First-principles data

According to r²SCAN, lead metastannate [No. 99] (remark: doubtful: it includes the strain energy of another functional's geometry) has a formation energy of -1.57 eV per atom.